First-principles data

We ran LAK with a full core hole on r2SCAN geometries on an O atom (of a hydroxyl; neighbours Zn at 1.96 Å (which has 4 O), Zn at 2.00 Å (5 O), In at 2.29 Å (6 O); H at 1.020 Å; 1.02 Å from the defect) at interstitial H (charge +1; as a hydroxyl; nearest metals Zn at 2.4 Å, Zn at 2.4 Å, Zn at 2.5 Å, In at 2.7 Å and Zn at 2.8 Å) in amorphous In-Ga-Zn oxide (In:Ga:Zn = 1:1:2) (1 eV broadening, energy scale calibrated to ZnO's measured peak) (remark: such values missed their lab check; a learned potential made the glass; includes a lasting rearrangement of the glass) and found that its onset of the O K-edge absorption (where the cross-section reaches 0.25 Mb) is 533.30 eV, its centroid of the O K-edge absorption (over 528 to 548 eV) is 539.71 eV, its peak energy of the O K-edge absorption (1st of 2 peaks) is 535.3 eV and its peak energy of the O K-edge absorption (2nd of 2 peaks) is 539.8 eV.